Simulation summary

Formula & Space group & Case & Method & Result \\
\hline
Rb2LiTiCl6 & C2/m, no. 12 & - & r2SCAN+U+rVV10 & energy of formation -2.14 eV per atom \\
Ca4PdAu3 & I4/mmm, no. 139 & - & r2SCAN & permittivity at 633 nm (ε1) -7.1; permittivity at 633 nm (ε2) 8.2 \\
Cs4OF & C2/m, no. 12 & - & r2SCAN+rVV10 & nearest neighbours (Cs–O) 2.79 Å; nearest neighbours (Cs–F) 2.95 Å \\
Ba3Zn4Al2 & C2/m, no. 12 & - & r2SCAN & elastic constant (C44) 22.8 GPa; elastic constant (C55) 11.9 GPa; elastic constant (C66) 11.7 GPa; elastic constant (C15) -5.3 GPa; elastic constant (C25) 4.6 GPa; elastic constant (C35) -0.6 GPa \\
LiNbTeO6 & R3 & - & r2SCAN & nearest neighbours (Te–O) 1.90 Å; nearest neighbours (Nb–O) 1.92 Å; nearest neighbours (Li–O) 1.98 Å \\
In2GaBi & P4/mmm, no. 123 & - & r2SCAN+rVV10 & interband ε2 (0.5 eV) 84; interband ε2 (0.75 eV) 88; interband ε2 (1 eV) 76; interband ε2 (1.25 eV) 65; interband ε2 (1.5 eV) 50; interband ε2 (2 eV) 24 \\
Y2Cu7In3 & P2/m, no. 10 & - & r2SCAN & absorption of a small sphere in water (400 to 700 nm) 23 μm²/μm³; absorption of a small sphere in water (700 to 1350 nm) 5.2 μm²/μm³ \\
Ti3Se4 & C2/m & - & r2SCAN & net moment 0.00 μB per atom \\
UIr3 & Pm-3m, no. 221 & recoil-free γ-ray resonance absorption by iridium-193 & r2SCAN & isomer shift against Ir metal (Ir) 0.70 mm/s \\
RbHg2 & Imma & - & r2SCAN & elastic constant (C11) 23.5 GPa; elastic constant (C12) 9.2 GPa; elastic constant (C13) 14.7 GPa; elastic constant (C22) 20.9 GPa; elastic constant (C23) 10.5 GPa; elastic constant (C33) 17.4 GPa \\
Y2HfIr3 & P4/mmm & - & r2SCAN & elastic constant (C11) 214 GPa; elastic constant (C12) 116 GPa; elastic constant (C13) 132 GPa; elastic constant (C33) 241 GPa; elastic constant (C44) 60.7 GPa; elastic constant (C66) 59.4 GPa \\
LaMgPt & Pnma, no. 62 & - & r2SCAN & states at Fermi level with spin-orbit coupling 0.64 per eV per atom; cohesive energy with spin-orbit coupling 4.51 eV/atom \\